DFT results

Q: What does PBEsol ΔSCF on r²SCAN+rVV10 geometries give for an F atom (bonded to Mo, and to 2 Mo of the surface; one of 2 alike) of intact adsorbed MoF6 on Mo(110), with half a layer of O in threefold hollows (2×1) (coverage 0.89 per nm²) (remark: not checked against measurements; partly dissociated, with a bond stretched by over 18%; at best metastable, as a reacted form is lower; a bond of the surface opens)?
A: The F 1s binding energy shift relative to F bonded to Mo in gas-phase MoF6 (work function of the adsorbate-free surface added) is -3.17 eV.

Task: estimate the HSE06 ΔSCF on r²SCAN+rVV10 geometries result for an F atom (bonded to Hf; one of 4 alike) of intact adsorbed HfF4 on α-cristobalite SiO2(101) with 4.9 single silanols per nm² (coverage 0.61 per nm²) (remark: not checked against measurements).
Answer: EB(F 1s) − EB(F 1s, F bonded to Hf in HfF4 gas) -1.68 eV

Q: What does PBEsol ΔSCF on r²SCAN+rVV10 geometries give for an F atom (bonded to Si; F-Si 1.63 Å) of intact adsorbed SiF4 on amorphous Al2O3 surface with OH at an areal density of 7.2 nm⁻² (surface concentration Γ = 0.90 nm⁻²) (remark: not checked against measurements; one small patch, and a learned potential made the glass; the surface is metastable, as it has a lower form; a bond of the surface opens)?
A: The EB(F 1s) − EB(F 1s, F bonded to Si in SiF4 gas) is -3.33 eV.

Task: estimate the HSE06 ΔSCF on r²SCAN+rVV10 geometries result for an F atom (bonded to Hf; F-Hf 1.96 Å) of intact adsorbed HfF4 on (2×1)-reconstructed Si(100) surface with each dimer atom capped by one Cl (surface concentration Γ = 0.85 nm⁻²) (remark: not checked against measurements; at best metastable, as a reacted form is lower).
Answer: EB(F 1s) − EB(F 1s, F bonded to Hf in HfF4 gas) -2.55 eV

Task: estimate the PBEsol ΔSCF on r²SCAN+rVV10 geometries result for an F atom (bonded to Si of the surface) of reacted BF3 (split into BF2 (on Si) and F (on Si)) on clean (010) face of orthorhombic NiSi (Pnma, shortest axis b) (surface concentration Γ = 0.89 nm⁻²) (remark: not checked against measurements; the thin slab distorts; the surface is metastable, as it has a lower form; other products may be lower).
Answer: F 1s binding energy shift relative to F bonded to B in gas-phase BF3 (work function of the adsorbate-free surface added) -5.01 eV

Q: What does PBEsol ΔSCF on r²SCAN+rVV10 geometries give for an F atom (bonded to Hf; one of 2 alike) of intact adsorbed HfF4 on β-Si3N4(0001) surface with 6.0 NH2 and 6.0 NH groups per nm² (surface concentration Γ = 0.67 nm⁻²) (remark: not checked against measurements)?
A: The EB(F 1s) − EB(F 1s, F bonded to Hf in HfF4 gas) is -3.01 eV.

Q: What does PBEsol ΔSCF on r²SCAN+rVV10 geometries give for an F atom (bonded to C; F-C 1.34 Å; one of 3 alike) of intact adsorbed hexafluoroacetylacetone (enol) on clean amorphous InGaZnO4 surface (surface concentration Γ = 0.86 nm⁻²) (remark: not checked against measurements; one small patch, and a learned potential made the glass; at best metastable, as a reacted form is lower; a bond of the surface opens)?
A: The ΔBE(F 1s) relative to F in gas-phase hfacH with F–C bond length 1.34 Å is -1.11 eV.

Q: What does PBEsol ΔSCF on r²SCAN+rVV10 geometries give for an F atom (in C2H6FSi; bonded to Si, and to Ru of the surface) of reacted SiMe3F (split into C2H6FSi (on Ru) and CH3 (on Ru)) on adsorbate-free Ru (0001) facet (surface concentration Γ = 0.99 nm⁻²) (remark: not checked against measurements; other products may be lower)?
A: The core-level F 1s binding-energy shift (relative to F bonded to Si in gaseous SiMe3F, after adding the adsorbate-free surface's work function) is -1.53 eV.

Task: estimate the HSE06 ΔSCF on r²SCAN+rVV10 geometries result for an F atom (bonded to Hf of the surface; accepting an H bond from O; one of 2 alike) of reacted F2 (split into 2 × F (on Hf)) on hydroxylated monoclinic HfO2(-111) surface (2.3 terminal OH/nm², 2.3 bridging OH/nm²) (surface concentration Γ = 0.76 nm⁻²) (remark: not checked against measurements; other products may be lower).
Answer: ΔBE(F 1s) vs. F bonded to F in F2(g) -7.62 eV

Task: estimate the HSE06 ΔSCF on r²SCAN geometries result for F replacing C (F_C) in 4H-carborundum (4H polytype, charge -1, on the C site with 4 Si at 1.88 to 1.90 Å, atom: F with 1 Si at 1.63 Å, part of the defect) (remark: such values missed their lab check, which had only other elements).
Answer: F 1s core-level shift with respect to F_C in the +1 charge state -1.89 eV

Task: estimate the r²SCAN ΔSCF result for the F–H complex (F_i–H_i) in gallium mononitride (charge 0, atom: F with 3 Ga at 1.94 to 2.15 Å and 5 N at 2.31 to 2.43 Å, part of the defect) (remark: such values missed their lab check, which had only other elements).
Answer: F 1s core-level shift with respect to F_N in the +2 charge state -3.00 eV, initial-state contribution to the F 1s core-level shift relative to substitutional F on the N site in charge state +2 -3.44 eV and core-hole screening contribution to the F 1s binding-energy shift with respect to substitutional F_N with charge +2 0.44 eV